Relaxed structures from a DFT study of As at the coincidence interface of Cu(111) with Ru(0001)

They can include metastable forms and reference structures, such as a clean host or a free molecule. Learned potentials proposed many of the starting structures, and made any amorphous part.

A periodic cell (AsCu107), relaxed in r2SCAN:
108
Lattice="10.727 0 0 0 10.727 0 0 0 10.727" pbc="T T T"
Cu 3.55 0.001 0
As 7.151 0 0
Cu 1.786 1.795 0.001
Cu 5.337 1.815 0.001
Cu 8.965 1.813 -0.001
Cu 0.004 3.581 0.001
Cu 3.57 3.581 0
Cu 7.153 3.602 0.001
Cu 1.787 5.363 0
Cu 5.356 5.363 0.001
Cu 8.946 5.364 -0.001
Cu 0.005 7.145 0
Cu 3.57 7.145 0
Cu 7.148 7.125 -0.001
Cu 1.789 8.931 -0.001
Cu 5.337 8.913 0.001
Cu 8.964 8.912 -0.001
Cu 0.025 10.725 0
Cu 5.336 0 1.817
Cu 0.005 1.791 1.794
Cu 3.569 1.794 1.794
Cu 7.151 1.813 1.817
Cu 1.785 3.579 1.791
Cu 5.359 3.582 1.793
Cu 8.944 3.582 1.794
Cu 0.003 5.364 1.79
Cu 3.573 5.362 1.791
Cu 7.151 5.364 1.796
Cu 1.789 7.147 1.791
Cu 5.358 7.145 1.793
Cu 8.943 7.146 1.792
Cu 0.007 8.933 1.792
Cu 3.57 8.934 1.795
Cu 7.15 8.913 1.816
Cu 1.788 10.726 1.796
Cu 8.965 10.725 1.816
Cu 0.005 -0.001 3.582
Cu 3.57 0 3.583
Cu 1.787 1.792 3.58
Cu 5.359 1.793 3.582
Cu 8.943 1.791 3.583
Cu 0.002 3.581 3.579
Cu 3.57 3.581 3.579
Cu 7.152 3.581 3.582
Cu 1.787 5.363 3.577
Cu 5.36 5.364 3.579
Cu 8.941 5.365 3.579
Cu 0.003 7.148 3.579
Cu 3.571 7.146 3.58
Cu 7.152 7.146 3.582
Cu 1.788 8.934 3.58
Cu 5.358 8.933 3.584
Cu 8.942 8.934 3.583
Cu 7.151 10.725 3.603
Cu 1.787 0 5.364
Cu 5.357 0 5.364
Cu 8.945 -0.001 5.364
Cu 0.003 1.792 5.363
Cu 3.572 1.792 5.363
Cu 7.153 1.794 5.363
Cu 1.788 3.579 5.364
Cu 5.359 3.579 5.363
Cu 8.942 3.579 5.363
Cu 0.002 5.364 5.364
Cu 3.573 5.363 5.363
Cu 7.151 5.363 5.364
Cu 1.787 7.148 5.364
Cu 5.359 7.147 5.365
Cu 8.943 7.147 5.364
Cu 0.003 8.934 5.364
Cu 3.572 8.934 5.364
Cu 7.149 8.932 5.364
Cu 0.004 0 7.144
Cu 3.57 0 7.145
Cu 7.15 0.001 7.124
Cu 1.786 1.792 7.147
Cu 5.359 1.793 7.145
Cu 8.944 1.794 7.143
Cu 0.004 3.581 7.147
Cu 3.572 3.579 7.148
Cu 7.15 3.581 7.146
Cu 1.788 5.363 7.15
Cu 5.36 5.362 7.148
Cu 8.942 5.362 7.148
Cu 0.004 7.146 7.148
Cu 3.572 7.146 7.148
Cu 7.15 7.146 7.145
Cu 1.788 8.934 7.147
Cu 5.358 8.935 7.144
Cu 8.942 8.934 7.145
Cu 1.786 0.001 8.932
Cu 5.337 0.001 8.911
Cu 8.966 -0.001 8.91
Cu 0.004 1.793 8.933
Cu 3.568 1.793 8.935
Cu 7.152 1.814 8.911
Cu 1.786 3.579 8.936
Cu 5.359 3.581 8.935
Cu 8.943 3.581 8.934
Cu 0.001 5.364 8.936
Cu 3.572 5.362 8.937
Cu 7.15 5.362 8.931
Cu 1.789 7.147 8.936
Cu 5.357 7.144 8.934
Cu 8.942 7.144 8.934
Cu 0.006 8.933 8.933
Cu 3.57 8.935 8.934
Cu 7.151 8.914 8.911

A periodic cell (AsCu108), relaxed in r2SCAN:
109
Lattice="10.727 0 0 0 10.727 0 0 0 10.727" pbc="T T T"
Cu 0.151 8.948 1.505
Cu 6.992 8.951 1.495
Cu 1.81 0.041 1.746
Cu 5.313 0.048 1.74
Cu 3.562 1.819 1.75
Cu 7.143 1.84 1.734
Cu 10.722 1.835 1.738
Cu 1.782 3.586 1.747
Cu 5.347 3.585 1.746
Cu 7.141 5.331 1.734
Cu 10.723 5.336 1.737
Cu 3.565 5.352 1.749
Cu 1.812 7.129 1.746
Cu 5.315 7.124 1.74
Cu 8.933 3.585 1.764
Cu 8.96 7.204 1.818
Cu 3.564 8.95 1.771
Cu 8.956 10.696 1.82
Cu 3.562 0.016 3.566
Cu 0.152 0.282 3.565
Cu 6.987 0.296 3.568
Cu 8.941 1.848 3.567
Cu 1.863 1.879 3.567
Cu 5.274 1.88 3.567
Cu 0.015 3.587 3.566
Cu 3.57 3.586 3.565
Cu 7.128 3.584 3.567
Cu 1.864 5.292 3.566
Cu 5.278 5.293 3.566
Cu 8.938 5.324 3.564
Cu 0.152 6.887 3.565
Cu 6.992 6.883 3.568
Cu 3.565 7.155 3.565
Cu 1.751 8.946 3.566
Cu 10.004 8.948 3.568
Cu 5.323 8.952 3.565
As 7.867 8.956 3.564
Cu 8.957 7.199 5.315
Cu 8.957 10.697 5.315
Cu 1.808 0.04 5.386
Cu 5.312 0.049 5.394
Cu 3.561 1.819 5.384
Cu 7.14 1.842 5.4
Cu 10.722 1.836 5.393
Cu 1.783 3.587 5.385
Cu 5.346 3.586 5.387
Cu 8.933 3.587 5.368
Cu 7.141 5.332 5.397
Cu 10.722 5.336 5.393
Cu 3.564 5.352 5.384
Cu 1.812 7.128 5.385
Cu 5.313 7.123 5.393
Cu 3.563 8.948 5.36
Cu 0.151 8.945 5.628
Cu 6.989 8.945 5.634
Cu 8.933 1.792 7.136
Cu 8.932 5.378 7.137
Cu 3.562 0.039 7.164
Cu 10.722 0.049 7.178
Cu 7.142 0.051 7.184
Cu 1.778 1.818 7.16
Cu 5.351 1.819 7.162
Cu 3.566 3.586 7.161
Cu 7.153 3.587 7.164
Cu 10.71 3.587 7.162
Cu 1.78 5.354 7.161
Cu 5.352 5.352 7.163
Cu 3.564 7.131 7.164
Cu 7.14 7.117 7.186
Cu 10.722 7.119 7.18
Cu 1.864 8.948 7.223
Cu 5.278 8.949 7.224
Cu 8.939 8.948 7.191
Cu 1.781 0.042 8.929
Cu 5.347 0.043 8.929
Cu 8.935 0.023 8.928
Cu 3.565 1.818 8.93
Cu 7.153 1.818 8.929
Cu 10.711 1.819 8.929
Cu 1.776 3.586 8.93
Cu 5.359 3.584 8.929
Cu 8.932 3.585 8.929
Cu 3.566 5.353 8.93
Cu 7.152 5.353 8.931
Cu 10.711 5.352 8.931
Cu 1.783 7.129 8.93
Cu 5.347 7.128 8.931
Cu 8.932 7.148 8.929
Cu 0.015 8.948 8.929
Cu 3.571 8.949 8.93
Cu 7.129 8.949 8.93
Cu 1.863 8.949 10.636
Cu 5.278 8.949 10.636
Cu 3.562 0.04 10.695
Cu 7.143 0.053 10.673
Cu 10.722 0.051 10.68
Cu 1.779 1.817 10.699
Cu 5.354 1.818 10.697
Cu 8.932 1.791 10.722
Cu 3.567 3.585 10.699
Cu 7.153 3.585 10.696
Cu 10.711 3.585 10.697
Cu 1.781 5.353 10.698
Cu 5.355 5.352 10.698
Cu 8.932 5.379 10.723
Cu 3.564 7.131 10.696
Cu 7.142 7.12 10.674
Cu 10.723 7.12 10.679
Cu 8.938 8.95 10.666

A periodic cell (AsCu90Ru48), relaxed in r2SCAN with the first 25 atoms held:
139
Lattice="8.8487 2.1895 0 -6.3205 6.5684 0 0 0 23.3596" pbc="T T T"
Ru 1.865 1.82 19.224
Ru -0.64 2.51 19.224
Ru 6.286 2.876 19.211
Ru 3.736 3.631 19.201
Ru 1.248 4.398 19.211
Ru -1.245 5.075 19.206
Ru 5.706 5.415 19.201
Ru -3.764 5.81 19.211
Ru 3.176 6.228 19.201
Ru -6.305 6.564 19.224
Ru 0.625 6.946 19.206
Ru -1.931 7.631 19.206
Cu 0.414 1.442 21.442
Cu 3.009 1.428 21.478
Cu 5.542 1.465 21.459
Cu 1.751 3.516 21.503
Cu -0.872 3.696 21.478
Cu 6.797 3.752 21.503
Cu 0.398 5.747 21.459
Cu -4.779 5.815 21.503
Cu -2.171 5.871 21.459
Cu 1.633 7.959 21.478
Cu 4.341 3.645 21.597
Cu -3.459 3.742 21.597
Cu 2.886 5.696 21.597
Cu 1.689 0.733 0.175
Cu -2.113 2.919 0.22
Cu 0.401 2.892 0.174
Cu 2.969 2.898 0.221
Cu 5.53 2.892 0.231
Cu 8.024 2.887 0.175
Cu 1.651 5.05 0.232
Cu -3.387 5.14 0.232
Cu -0.871 5.098 0.188
Cu -2.085 7.299 0.188
Cu 0.428 7.252 0.189
Cu 2.938 7.263 0.22
Cu 4.214 5.09 0.279
Cu -0.836 2.157 2.257
Cu 1.687 2.175 2.259
Cu 4.232 2.173 2.269
Cu 6.77 2.156 2.264
Cu 0.407 4.347 2.264
Cu -2.107 4.361 2.271
Cu 2.95 4.354 2.292
Cu 5.493 4.353 2.291
Cu -5.878 6.549 2.259
Cu -0.833 6.546 2.253
Cu 1.695 6.536 2.27
Cu -3.358 6.572 2.264
Cu 4.225 6.557 2.292
Cu 0.442 1.436 4.327
Cu 2.968 1.447 4.328
Cu 5.5 1.433 4.315
Cu -3.352 3.624 4.343
Cu -0.833 3.616 4.328
Cu 1.69 3.628 4.332
Cu 4.229 3.625 4.338
Cu 6.765 3.617 4.333
Cu -4.605 5.826 4.333
Cu -2.087 5.817 4.317
Cu 0.436 5.81 4.319
Cu 2.971 5.818 4.339
Cu 1.715 8.002 4.321
Cu 1.721 0.716 6.401
Cu -2.081 2.875 6.402
Cu 0.441 2.889 6.399
Cu 2.957 2.91 6.393
Cu 5.498 2.887 6.38
Cu 8.045 2.888 6.391
Cu -3.331 5.079 6.393
Cu -0.815 5.073 6.378
Cu 1.714 5.095 6.387
Cu 4.24 5.081 6.403
Cu -2.082 7.275 6.372
Cu 0.459 7.275 6.365
Cu 3.001 7.284 6.386
Cu 4.198 2.183 8.418
Cu 6.77 2.174 8.425
Cu -2.061 4.297 8.437
Cu 0.492 4.349 8.436
Cu -3.339 6.527 8.442
Cu -0.787 6.554 8.385
Cu 1.759 6.582 8.424
Cu -0.807 2.138 8.481
Cu 1.707 2.169 8.489
Cu 5.492 4.329 8.467
Cu 2.979 4.378 8.475
Cu 4.259 6.527 8.463
Cu -5.844 6.551 8.475
Cu 5.422 1.473 10.409
Cu 0.582 5.921 10.444
Cu 2.919 1.332 10.526
Cu -0.653 3.582 10.543
Cu 6.716 3.643 10.546
As -1.916 5.666 10.493
Cu -4.629 5.755 10.549
Cu 1.652 8.121 10.518
Cu 0.461 1.422 10.586
Cu -3.312 3.547 10.57
Cu 4.181 3.589 10.565
Cu 1.777 3.652 10.557
Cu 3.017 5.87 10.571
Ru 1.464 0.366 12.818
Ru 3.386 2.201 12.83
Ru 0.818 2.881 12.814
Ru 7.82 3.245 12.808
Ru -1.719 3.625 12.842
Ru 5.291 4.007 12.827
Ru 2.733 4.688 12.828
Ru -2.344 6.211 12.812
Ru 4.596 6.55 12.835
Ru 2.107 7.236 12.823
Ru -0.381 8.013 12.843
Ru 0.19 5.415 12.852
Ru 1.893 1.807 14.941
Ru -0.645 2.532 14.935
Ru 6.316 2.9 14.933
Ru 1.258 4.355 14.935
Ru -1.284 5.089 14.936
Ru -3.806 5.817 14.947
Ru 0.629 6.907 14.925
Ru -1.901 7.655 14.925
Ru 2.526 8.732 14.94
Ru 3.789 3.637 14.958
Ru 5.673 5.453 14.966
Ru 3.16 6.177 14.96
Ru 3.363 2.168 17.1
Ru 0.833 2.904 17.097
Ru 7.786 3.259 17.098
Ru -1.688 3.628 17.101
Ru 5.257 3.984 17.118
Ru 2.726 4.731 17.116
Ru 0.2 5.46 17.078
Ru -2.317 6.188 17.078
Ru 4.638 6.55 17.121
Ru -4.846 6.915 17.1
Ru 2.099 7.281 17.099
Ru -0.43 8.001 17.082

A periodic cell (AsCu90Ru48), relaxed in r2SCAN with the first 25 atoms held:
139
Lattice="8.8487 2.1895 0 -6.3205 6.5684 0 0 0 23.3596" pbc="T T T"
Ru 1.865 1.82 19.224
Ru -0.64 2.51 19.224
Ru 6.286 2.876 19.211
Ru 3.736 3.631 19.201
Ru 1.248 4.398 19.211
Ru -1.245 5.075 19.206
Ru 5.706 5.415 19.201
Ru -3.764 5.81 19.211
Ru 3.176 6.228 19.201
Ru -6.305 6.564 19.224
Ru 0.625 6.946 19.206
Ru -1.931 7.631 19.206
Cu 0.414 1.442 21.442
Cu 3.009 1.428 21.478
Cu 5.542 1.465 21.459
Cu 1.751 3.516 21.503
Cu -0.872 3.696 21.478
Cu 6.797 3.752 21.503
Cu 0.398 5.747 21.459
Cu -4.779 5.815 21.503
Cu -2.171 5.871 21.459
Cu 1.633 7.959 21.478
Cu 4.341 3.645 21.597
Cu -3.459 3.742 21.597
Cu 2.886 5.696 21.597
Cu 1.686 0.736 0.175
Cu -2.117 2.923 0.219
Cu 0.397 2.895 0.174
Cu 2.967 2.901 0.221
Cu 5.528 2.894 0.231
Cu 8.022 2.889 0.174
Cu -3.391 5.142 0.231
Cu -0.873 5.102 0.189
Cu 1.648 5.052 0.232
Cu -2.089 7.303 0.189
Cu 0.425 7.255 0.19
Cu 2.935 7.267 0.22
Cu 4.212 5.093 0.278
Cu -0.843 2.162 2.255
Cu 1.682 2.182 2.256
Cu 4.227 2.181 2.27
Cu 6.766 2.16 2.263
Cu -2.111 4.367 2.269
Cu 0.402 4.352 2.265
Cu 2.945 4.361 2.291
Cu 5.488 4.356 2.29
Cu 1.692 6.541 2.271
Cu -5.883 6.555 2.257
Cu -3.363 6.576 2.263
Cu -0.839 6.554 2.254
Cu 4.22 6.562 2.291
Cu 0.432 1.446 4.326
Cu 5.493 1.445 4.315
Cu 2.956 1.455 4.322
Cu -3.358 3.629 4.337
Cu -0.841 3.621 4.328
Cu 1.685 3.636 4.332
Cu 4.221 3.636 4.342
Cu 6.757 3.623 4.334
Cu -4.614 5.833 4.332
Cu -2.097 5.824 4.316
Cu 0.429 5.82 4.315
Cu 2.964 5.826 4.342
Cu 1.71 8.011 4.32
Cu 1.707 0.728 6.398
Cu -2.09 2.882 6.401
Cu 0.435 2.903 6.402
Cu 2.949 2.915 6.394
Cu 5.489 2.898 6.386
Cu 8.036 2.898 6.396
Cu -3.343 5.089 6.386
Cu -0.823 5.085 6.364
Cu 1.701 5.103 6.387
Cu 4.231 5.092 6.405
Cu -2.093 7.288 6.361
Cu 0.452 7.289 6.362
Cu 2.987 7.297 6.388
Cu 4.192 2.18 8.425
Cu 6.754 2.179 8.434
Cu -2.059 4.332 8.417
Cu 0.452 4.377 8.446
Cu -3.337 6.544 8.433
Cu -0.807 6.557 8.372
Cu 1.742 6.593 8.427
Cu 4.247 6.55 8.448
Cu -0.803 2.148 8.481
Cu 1.698 2.184 8.49
Cu 5.477 4.338 8.46
Cu 2.952 4.382 8.467
Cu -5.852 6.559 8.482
Cu 5.391 1.429 10.42
Cu -1.96 5.76 10.419
Cu 0.514 5.947 10.438
Cu 2.92 1.308 10.529
Cu 6.696 3.62 10.546
Cu -0.65 3.66 10.544
Cu -4.618 5.778 10.54
Cu 1.645 8.129 10.525
Cu 0.441 1.447 10.59
Cu 4.148 3.563 10.566
Cu 1.76 3.665 10.555
Cu 2.949 5.895 10.568
As -3.264 3.568 10.682
Ru 1.472 0.366 12.815
Ru 3.388 2.19 12.83
Ru 0.818 2.879 12.814
Ru 7.821 3.238 12.819
Ru -1.702 3.631 12.842
Ru 5.285 3.983 12.841
Ru 2.725 4.684 12.831
Ru 0.183 5.412 12.837
Ru -2.343 6.229 12.841
Ru 4.602 6.557 12.813
Ru 2.106 7.24 12.83
Ru -0.382 8.001 12.836
Ru 1.893 1.807 14.944
Ru -0.642 2.527 14.942
Ru 6.319 2.899 14.938
Ru 1.26 4.354 14.94
Ru -1.28 5.088 14.927
Ru -3.801 5.818 14.945
Ru 0.632 6.905 14.923
Ru -1.899 7.649 14.922
Ru 2.528 8.73 14.944
Ru 3.787 3.638 14.959
Ru 5.673 5.451 14.966
Ru 3.156 6.174 14.962
Ru 3.364 2.167 17.098
Ru 0.833 2.904 17.097
Ru 7.788 3.257 17.101
Ru -1.687 3.627 17.1
Ru 5.258 3.984 17.119
Ru 2.728 4.731 17.12
Ru 0.2 5.459 17.076
Ru -2.315 6.185 17.082
Ru 4.638 6.55 17.117
Ru -4.845 6.914 17.1
Ru 2.1 7.28 17.099
Ru -0.429 8.001 17.078

A periodic cell (AsCu90Ru48), relaxed in r2SCAN with the first 25 atoms held:
139
Lattice="8.8487 2.1895 0 -6.3205 6.5684 0 0 0 23.3596" pbc="T T T"
Ru 1.865 1.82 19.224
Ru -0.64 2.51 19.224
Ru 6.286 2.876 19.211
Ru 3.736 3.631 19.201
Ru 1.248 4.398 19.211
Ru -1.245 5.075 19.206
Ru 5.706 5.415 19.201
Ru -3.764 5.81 19.211
Ru 3.176 6.228 19.201
Ru -6.305 6.564 19.224
Ru 0.625 6.946 19.206
Ru -1.931 7.631 19.206
Cu 0.414 1.442 21.442
Cu 3.009 1.428 21.478
Cu 5.542 1.465 21.459
Cu 1.751 3.516 21.503
Cu -0.872 3.696 21.478
Cu 6.797 3.752 21.503
Cu 0.398 5.747 21.459
Cu -4.779 5.815 21.503
Cu -2.171 5.871 21.459
Cu 1.633 7.959 21.478
Cu 4.341 3.645 21.597
Cu -3.459 3.742 21.597
Cu 2.886 5.696 21.597
Cu 1.695 0.736 0.173
Cu -2.108 2.922 0.22
Cu 0.406 2.896 0.176
Cu 2.974 2.901 0.222
Cu 5.536 2.894 0.23
Cu 8.03 2.888 0.173
Cu -3.381 5.142 0.232
Cu -0.865 5.101 0.19
Cu 1.657 5.052 0.234
Cu -2.08 7.302 0.188
Cu 0.434 7.254 0.188
Cu 2.943 7.266 0.219
Cu 4.22 5.093 0.278
Cu -0.825 2.161 2.257
Cu 1.698 2.18 2.258
Cu 4.242 2.179 2.27
Cu 6.782 2.16 2.263
Cu -2.095 4.367 2.272
Cu 0.419 4.353 2.266
Cu 2.963 4.36 2.292
Cu 5.505 4.356 2.292
Cu 1.708 6.542 2.269
Cu -5.866 6.555 2.256
Cu -3.347 6.576 2.266
Cu -0.822 6.554 2.254
Cu 4.236 6.561 2.291
Cu 0.458 1.441 4.33
Cu 5.518 1.445 4.317
Cu 2.98 1.455 4.327
Cu -3.336 3.631 4.34
Cu -0.816 3.621 4.325
Cu 1.709 3.635 4.328
Cu 4.248 3.634 4.34
Cu 6.784 3.621 4.335
Cu -4.591 5.832 4.334
Cu -2.07 5.826 4.318
Cu 0.454 5.821 4.318
Cu 2.986 5.827 4.341
Cu 1.735 8.011 4.321
Cu 1.743 0.724 6.406
Cu -2.062 2.885 6.394
Cu 0.465 2.902 6.394
Cu 2.983 2.919 6.392
Cu 5.522 2.901 6.389
Cu 8.069 2.898 6.408
Cu -3.307 5.09 6.389
Cu -0.793 5.081 6.367
Cu 1.733 5.097 6.381
Cu 4.262 5.094 6.402
Cu -2.059 7.289 6.366
Cu 0.482 7.288 6.363
Cu 3.023 7.297 6.396
Cu 4.226 2.188 8.421
Cu 6.78 2.178 8.424
Cu -2.027 4.324 8.439
Cu 0.497 4.379 8.447
Cu -3.289 6.536 8.443
Cu -0.78 6.545 8.379
Cu 1.789 6.569 8.401
Cu -0.779 2.185 8.469
Cu 1.733 2.191 8.48
Cu 5.521 4.349 8.47
Cu 3.004 4.391 8.475
Cu 4.317 6.542 8.465
Cu -5.796 6.559 8.493
Cu 5.391 1.435 10.427
Cu -1.917 5.732 10.447
Cu 0.58 5.926 10.431
Cu 2.955 1.338 10.513
Cu -0.648 3.653 10.541
Cu 0.501 1.474 10.591
Cu -3.247 3.609 10.573
Cu 4.2 3.601 10.56
Cu 1.789 3.677 10.557
Cu 6.718 3.702 10.552
Cu -4.465 5.762 10.559
Cu 3.089 5.864 10.571
As 1.654 8.195 10.601
Ru 1.482 0.368 12.824
Ru 3.384 2.196 12.825
Ru 0.818 2.887 12.817
Ru 7.812 3.257 12.831
Ru -1.723 3.632 12.824
Ru 5.286 4.006 12.833
Ru 2.73 4.689 12.831
Ru 0.167 5.4 12.831
Ru -2.358 6.215 12.835
Ru 4.609 6.552 12.832
Ru 2.102 7.237 12.793
Ru -0.417 7.998 12.865
Ru 1.887 1.806 14.94
Ru -0.646 2.533 14.939
Ru 6.311 2.9 14.945
Ru 1.258 4.359 14.939
Ru -1.285 5.085 14.923
Ru -3.81 5.813 14.946
Ru 0.629 6.9 14.926
Ru -1.905 7.65 14.919
Ru 2.525 8.724 14.944
Ru 3.784 3.637 14.956
Ru 5.673 5.45 14.962
Ru 3.159 6.173 14.965
Ru 3.361 2.167 17.098
Ru 0.832 2.903 17.097
Ru 7.786 3.258 17.099
Ru -1.69 3.627 17.098
Ru 5.255 3.984 17.119
Ru 2.724 4.73 17.118
Ru 0.196 5.458 17.076
Ru -2.319 6.185 17.078
Ru 4.637 6.549 17.123
Ru -4.849 6.914 17.102
Ru 2.097 7.278 17.099
Ru -0.432 7.999 17.082

A periodic cell (AsCu90Ru48), relaxed in r2SCAN with the first 25 atoms held:
139
Lattice="8.8487 2.1895 0 -6.3205 6.5684 0 0 0 23.3596" pbc="T T T"
Ru 1.865 1.82 19.224
Ru -0.64 2.51 19.224
Ru 6.286 2.876 19.211
Ru 3.736 3.631 19.201
Ru 1.248 4.398 19.211
Ru -1.245 5.075 19.206
Ru 5.706 5.415 19.201
Ru -3.764 5.81 19.211
Ru 3.176 6.228 19.201
Ru -6.305 6.564 19.224
Ru 0.625 6.946 19.206
Ru -1.931 7.631 19.206
Cu 0.414 1.442 21.442
Cu 3.009 1.428 21.478
Cu 5.542 1.465 21.459
Cu 1.751 3.516 21.503
Cu -0.872 3.696 21.478
Cu 6.797 3.752 21.503
Cu 0.398 5.747 21.459
Cu -4.779 5.815 21.503
Cu -2.171 5.871 21.459
Cu 1.633 7.959 21.478
Cu 4.341 3.645 21.597
Cu -3.459 3.742 21.597
Cu 2.886 5.696 21.597
Cu 1.689 0.739 0.173
Cu -2.113 2.925 0.219
Cu 0.4 2.899 0.176
Cu 2.969 2.905 0.221
Cu 5.53 2.897 0.233
Cu 8.024 2.892 0.174
Cu -3.388 5.146 0.23
Cu -0.871 5.104 0.189
Cu 1.65 5.056 0.234
Cu -2.086 7.306 0.188
Cu 0.428 7.257 0.189
Cu 2.938 7.27 0.22
Cu 4.214 5.096 0.278
Cu -0.837 2.168 2.259
Cu 1.686 2.187 2.257
Cu 4.23 2.186 2.27
Cu 6.771 2.165 2.264
Cu -2.108 4.373 2.269
Cu 0.408 4.359 2.266
Cu 2.95 4.367 2.292
Cu 5.494 4.364 2.29
Cu 1.696 6.55 2.271
Cu -5.878 6.563 2.256
Cu -3.358 6.583 2.263
Cu -0.834 6.558 2.254
Cu 4.225 6.567 2.29
Cu 0.442 1.453 4.333
Cu 2.963 1.464 4.326
Cu 5.5 1.453 4.315
Cu -3.352 3.639 4.341
Cu -0.834 3.634 4.326
Cu 1.691 3.644 4.332
Cu 4.23 3.644 4.338
Cu 6.766 3.63 4.332
Cu -4.607 5.843 4.328
Cu -2.09 5.834 4.317
Cu 0.439 5.83 4.317
Cu 2.97 5.836 4.341
Cu 1.72 8.022 4.324
Cu 1.719 0.736 6.406
Cu -2.081 2.892 6.395
Cu 0.436 2.919 6.401
Cu 2.959 2.931 6.39
Cu 5.499 2.912 6.387
Cu 8.044 2.913 6.401
Cu -3.331 5.1 6.388
Cu -0.813 5.1 6.367
Cu 1.711 5.114 6.388
Cu 4.24 5.103 6.403
Cu -2.079 7.302 6.363
Cu 0.462 7.303 6.361
Cu 3.001 7.307 6.394
Cu 4.2 2.203 8.424
Cu 6.76 2.2 8.436
Cu -2.033 4.328 8.427
Cu 0.47 4.398 8.449
Cu -3.302 6.556 8.422
Cu -0.791 6.576 8.381
Cu 1.743 6.605 8.422
Cu 4.277 6.554 8.448
Cu -0.808 2.169 8.492
Cu 1.702 2.218 8.474
Cu 2.977 4.41 8.474
Cu 5.491 4.363 8.472
Cu -5.855 6.58 8.48
Cu 5.388 1.464 10.425
Cu -1.913 5.753 10.436
Cu 0.544 5.954 10.446
Cu 2.93 1.357 10.511
Cu -0.67 3.669 10.54
Cu 6.704 3.665 10.55
Cu 1.61 8.148 10.537
Cu 0.421 1.493 10.591
Cu -3.241 3.585 10.569
Cu 4.173 3.626 10.562
Cu 1.767 3.682 10.555
As -4.52 5.747 10.636
Cu 3.002 5.898 10.572
Ru 3.394 2.195 12.831
Ru 0.82 2.884 12.814
Ru 7.809 3.243 12.817
Ru -1.715 3.623 12.83
Ru 5.292 3.997 12.826
Ru 2.731 4.686 12.829
Ru 0.177 5.404 12.835
Ru -2.325 6.215 12.85
Ru 4.608 6.543 12.831
Ru -4.851 6.929 12.795
Ru 2.084 7.226 12.845
Ru -0.387 7.997 12.84
Ru 1.892 1.81 14.94
Ru -0.643 2.528 14.941
Ru 6.314 2.898 14.937
Ru 1.258 4.352 14.942
Ru -1.284 5.081 14.925
Ru -3.805 5.815 14.945
Ru 0.63 6.902 14.927
Ru -1.905 7.649 14.923
Ru 2.524 8.73 14.945
Ru 3.789 3.635 14.958
Ru 5.673 5.446 14.958
Ru 3.156 6.173 14.968
Ru 3.363 2.166 17.102
Ru 0.833 2.902 17.098
Ru 7.785 3.256 17.099
Ru -1.688 3.626 17.101
Ru 5.257 3.983 17.117
Ru 2.726 4.729 17.117
Ru 0.198 5.457 17.076
Ru -2.317 6.184 17.08
Ru 4.64 6.548 17.119
Ru -4.846 6.914 17.099
Ru 2.098 7.28 17.103
Ru -0.431 7.999 17.078
